Simulation summary

formula & symmetry & method & absorption threshold for vertical transitions at α = 1 μm⁻¹ [eV] & calculated optical absorption onset relative to E$_g$ [eV] & absorption threshold for vertical transitions at α = 10 μm⁻¹ [eV] & direct-transition absorption coefficient α(589 nm) [per μm] & theoretical maximum power conversion efficiency of a 0.5 μm thick solar cell from direct absorption [%] \\
\hline
Be$_2$ZnF$_6$ & C2/c & r2SCAN shifted to the HSE06 gap & 9.04 & 0.51 & 9.98 & 0.00 & 0.0 \\
Mg$_2$Ge$_3$O$_8$ & C2/m & r2SCAN shifted to the HSE06 gap & 5.62 & 0.30 & 6.42 & 0.00 & 0.0 \\
C$_6$H$_{12}$O$_{12}$·2H$_2$O & P$\bar{1}$ & r2SCAN+rVV10 shifted to the HSE06 gap & 8.01 & 1.16 & 8.98 & 0.00 & 0.0 \\
C$_5$H$_5$BrCuIN$_2$ & P2$_1$/c & r2SCAN+rVV10 shifted to the HSE06 gap & 3.27 & 0.40 & 4.08 & 0.00 & 3.5 \\
PaScBa$_2$S$_6$ & P2$_1$/c & r2SCAN+rVV10 shifted to the HSE06 gap & 3.12 & 0.25 & 3.21 & 0.00 & 3.2 \\
PbRbSbBr$_6$ & P312 & r2SCAN+rVV10 shifted to the HSE06 gap & 3.48 & 0.09 & 3.64 & 0.00 & 1.4 \\
MgSr$_2$S$_3$ & P$\bar{3}$m1 & r2SCAN shifted to the HSE06 gap & 4.08 & 0.61 & 4.23 & 0.00 & 0.0 \\
PaKN$_2$ & R$\bar{3}$m & r2SCAN shifted to the HSE06 gap & 3.68 & 0.34 & 3.85 & 0.00 & 0.5 \\